First-principles data

O-terminated TiN(111) (1 ML of O on the sites of the next N layer, with H on one third of the O atoms), N atom (in C6H19N2Si, which has no bond to the surface; bonded to 2 C and Si) of reacted SiMe2(NMe2)2 (turned into C6H19N2Si (with H from the slab, with no bond to the surface)), coverage 1.08 × 10¹⁴ cm⁻²; r2SCAN on r2SCAN+rVV10 geometries (remark: an idealized termination; other products may be lower; the hole is probably overscreened in this small cell; a charge-transfer final state, so the main line may lie higher); Bader charge of N with the core hole (hole charge included): -1.35 e; Bader electrons gained by the adsorbate upon core-hole creation (overestimates the charge transfer): 0.64
β-Si₃N₄(0001) slab terminated by 6.0 NH₂ and 6.0 NH per square nanometer of surface, N atom (in C4H15HfN4; bonded to 2 C and Hf; one of 2 alike) of the adsorbed product of the step N-Hf(NMe2)3* + N2H4 → N-Hf(NMe2)2(NHNH2)* + HNMe2 (earlier: Hf(NMe2)4 binds at N-H and loses NMe2 as HNMe2), coverage 0.67 × 10¹⁴ cm⁻²; r2SCAN on r2SCAN+rVV10 geometries (remark: the product may have lower forms); ground-state Bader charge of N: -1.25 e; Bader charge of N with the core hole (hole charge included): -1.18 e; Bader electrons gained by the adsorbate upon core-hole creation (overestimates the charge transfer): 0.16; range of initial-state N 1s core-level shifts among like atoms (max − min): 0.32 eV
α-cristobalite SiO₂ (101) with silanol number α_OH = 4.9 nm⁻² (single silanols), N atom (in C6H18N3O3Sn; bonded to 2 C and Sn; accepting an H bond from O; one of 3 alike) of the adsorbed product of the step O-Sn(NMe2)3* + O3 → O-Sn(NMe2)2(NMeCH2-OOOH)* (earlier: Sn(NMe2)4 binds at O-H and loses NMe2 as HNMe2), coverage 0.61 × 10¹⁴ cm⁻²; r2SCAN on r2SCAN+rVV10 geometries (remark: the product may have lower forms); ground-state Bader charge of N: -1.28 e; Bader charge of N with the core hole (hole charge included): -1.19 e; Bader electrons gained by the adsorbate upon core-hole creation (overestimates the charge transfer): 0.14; range of initial-state N 1s core-level shifts among like atoms (max − min): 0.14 eV
bare Ru(0001), N atom (bonded to 2 C and Al, and to Ru of the surface; one of 3 alike) of intact adsorbed Al(NMe2)3, coverage 0.99 per nm²; r2SCAN on r2SCAN+rVV10 geometries; ground-state Bader charge of N: -1.39 e; Bader charge of N with the core hole (hole charge included): -1.27 e; Bader electrons gained by the adsorbate upon core-hole creation (overestimates the charge transfer): 0.60
clean wz-ZnO(101̄0) surface, N atom (in C9H24HfN3; bonded to 2 C and Hf) of the adsorbed product of the step Hf(NEtMe)4 → Hf(NEtMe)3* + NEtMe*, coverage 0.75 × 10¹⁴ cm⁻²; r2SCAN on r2SCAN+rVV10 geometries (remark: the product may have lower forms); ground-state Bader charge of N: -1.31 e; Bader charge of N with the core hole (hole charge included): -1.21 e; Bader electrons gained by the adsorbate upon core-hole creation (overestimates the charge transfer): 0.26
AlN (101̄0) face with all top aluminum sites singly occupied by NH₂ and all top nitrogen sites singly occupied by hydrogen, surface N atom (bonded to 2 H and Al, and to Al of the adsorbate; donating 2 H bonds to N; level with the adsorbate-free surface's top heavy atom) beside the adsorbed product of the step N-AlMe2* + NH3 → N-AlMe(NH2)* + CH4 (earlier: AlMe3 monomer binds at N-H and loses Me as CH4), coverage 1.08 × 10¹⁴ cm⁻²; r2SCAN on r2SCAN+rVV10 geometries (remark: the product may have lower forms); ground-state Bader charge of N: -1.75 e; Bader charge of N with the core hole (hole charge included): -1.49 e
silicon carbide [P6₃mc, no. 186], N_Si at a single Shockley stacking fault (1SSF) of type (3,1) on (0001), 4H polytype, Zhdanov symbol read towards the Si-terminated face, charge state q = +1; r2SCAN (VASP); net atomic charge of N from Bader analysis, site nearest the fault plane: -0.6 e; distance from N on the site closest to the fault plane to its nearest C neighbor: 1.685 Å; off-center displacement of N at the site closest to the fault plane: 0.00 Å; net atomic charge of N from Bader analysis, far from the fault: -0.6 e; shortest N–C bond length far from the fault: 1.679 Å; off-site shift Δr(N) at a site remote from the fault: 0.01 Å
gaseous tetrakis(dimethylamino)silane (Si(NMe2)4), N atom (bonded to 2 C and Si; one of 4 alike), free gas-phase molecule; r2SCAN on r2SCAN+rVV10 geometries; ground-state Bader charge of N: -1.56 e; Bader charge of N with the core hole (hole charge included): -1.34 e
2H-tungsten diselenide, defect pair of nitrogen at the selenium position and nitrogen at the selenium position, 2H polytype, at the measured lattice, charge 0, atom: N with 3 W at 2.00 to 2.02 Å, part of the defect; r2SCAN meta-GGA; ground-state Bader charge of N: -1.24 e
TiN(001)–amorphous HfO₂–TiN(001) junction with O added at an areal density of 5.2 nm⁻², N atom (bonded to 5 Ti at 2.12 to 2.18 Å and 1 La at 2.98 Å; bonded to the added La; in the electrode's outer plane) at La on Hf's site (2.9 Å into the amorphous HfO2 from the electrode's outer plane) in a stack; r2SCAN meta-GGA (remark: one small model of the interface; the stack has a lower, rebuilt form; includes a wider rearrangement of the stack; atoms move off their sites); ground-state Bader charge of N: -1.72 e
hydroxylated (1̄11) face of monoclinic-phase HfO₂ bearing 2.3 terminal and 2.3 bridging OH groups per square nanometer, N atom (bonded to 2 C and Hf, and to Hf of the surface; one of 2 alike) of intact adsorbed Hf(NMe2)4, coverage 0.76 × 10¹⁴ cm⁻²; r2SCAN on r2SCAN+rVV10 geometries (remark: at best metastable, as a reacted form is lower); ground-state Bader charge of N: -1.27 e; Bader charge of N with the core hole (hole charge included): -1.20 e; Bader electrons gained by the adsorbate upon core-hole creation (overestimates the charge transfer): 0.21; range of initial-state N 1s core-level shifts among like atoms (max − min): 0.10 eV
clean (111) surface of iridium, N atom (bonded to H, C and N) of intact adsorbed benzotriazole, coverage 0.98 × 10¹⁴ cm⁻²; r2SCAN on r2SCAN+rVV10 geometries; ground-state Bader charge of N: -0.85 e; Bader charge of N with the core hole (hole charge included): -0.97 e; Bader electrons gained by the adsorbate upon core-hole creation (overestimates the charge transfer): 0.83
zinc blende boron nitride, nitrogen self-interstitial, net charge -1 e; r2SCAN meta-GGA; ⟨q_Bader⟩ over 4 N atoms at 2.6 Å from the defect centre: -2.17 e
clean (110)-oriented NiAl surface, N atom (bonded to N and C, and to Al of the surface) of intact adsorbed benzotriazole, coverage 1.08 × 10¹⁴ cm⁻²; r2SCAN on r2SCAN+rVV10 geometries; ground-state Bader charge of N: -0.89 e; Bader charge of N with the core hole (hole charge included): -0.97 e; Bader electrons gained by the adsorbate upon core-hole creation (overestimates the charge transfer): 0.92
clean (100) surface of silicon with p(2×2) ordering of buckled dimers, N atom (in N2, which has no bond to the surface; bonded to N; one of 2 alike) of reacted N2O (split into N2 (with no bond to the surface) and O (on Si)), coverage 0.85 × 10¹⁴ cm⁻²; r2SCAN on r2SCAN+rVV10 geometries (remark: other products may be lower; less sure, as electrons probably drifted into a level that the hole pulls down; a charge-transfer final state, so the main line may lie higher); Bader charge of N with the core hole (hole charge included): -0.58 e; Bader electrons gained by the adsorbate upon core-hole creation (overestimates the charge transfer): 0.69
gaseous (cyclopentadienyl)tris(dimethylamido)zirconium (ZrCp(NMe2)3), N atom (bonded to 2 C and Zr; one of 3 alike), free gas-phase molecule; r2SCAN on r2SCAN+rVV10 geometries; ground-state Bader charge of N: -1.31 e; Bader charge of N with the core hole (hole charge included): -1.21 e; range of initial-state N 1s core-level shifts among like atoms (max − min): 0.34 eV